C2 Cs1 Lu1 O6 in C2/c, -1% uniaxial strain along [100] by GGA-PBEsol → average volume per atom 15.0 A^3/atom
ordered Sn₀.₁₂₅Si₀.₈₇₅C in P3m1 by GGA-PBE → average volume per atom 11.2 A^3/atom
Ge3 Se2 Te1 in Immm by GGA-PBEsol → average volume per atom 22.9 A^3/atom
ordered CdS₀.₅Te₀.₅ in P3m1, +2% biaxial strain in the (0001) plane by GGA-PBEsol → average volume per atom 29.9 A^3/atom
Sr2SnTiO6 in Fm-3m, at 10 GPa by PET-OMat-S (machine-learned potential) → average volume per atom 12.4 A^3/atom
C1 Hf2 Mo2 N1 in Cmmm, +3% biaxial strain in the (010) plane by GGA-PBEsol → average volume per atom 14.2 A^3/atom
SiCN₂H₅BrCl₂ in Pmm2, at 2 GPa by rev-vdW-DF2 → average volume per atom 13.8 A^3/atom
ruthenium nickel silicide (Ru₃NiSi₈) in Cmmm by DFT-LDA → average volume per atom 14.2 A^3/atom
YMn₄Sn₈ intermetallic in I4/mmm by GGA-PBE → average volume per atom 22.0 A^3/atom
ordered GaSe₀.₅S₀.₅ in P3m1, +3% uniaxial strain along [1-100] by PBE+D3(BJ) → average volume per atom 23.5 A^3/atom
ordered Hf₀.₅Zr₀.₅O₂ in Cmmm, +3% biaxial strain in the (001) plane by SCAN → average volume per atom 13.1 A^3/atom
Au1 Ga1 S1 Te1 in Aem2 by GGA-PBE → average volume per atom 26.9 A^3/atom
CuPt-ordered GaP₀.₅As₀.₅ by optB88-vdW → average volume per atom 22.2 A^3/atom
Nb1 Pt2 S2 Te4 in P3m1, +2% biaxial strain in the (0001) plane by PBE+D3(BJ) → average volume per atom 22.8 A^3/atom
La₅Bi₃ intermetallic in P6₃/mcm by GGA-PBE → average volume per atom 34.6 A^3/atom
S3 Sn1 Te1 Ti1 in P3m1 by PBE+D3(BJ) → average volume per atom 22.5 A^3/atom